Computed values

Task: estimate the PET-MAD-S 1.6 (machine-learned potential) result for β-cristobalite O2Si [I-42d, no. 122].
Answer: energy relative to the rutile phase -139.3 meV per atom

Q: What does PBEsol give for rutile O2Sn (started as Pnnm)?
A: The energy relative to the rutile phase is 0.000 meV per atom.

Task: estimate the MACE-MPA-0 (machine-learned potential) result for GeO2 [Fm-3m, no. 225].
Answer: energy relative to the rutile phase 560.9 meV per atom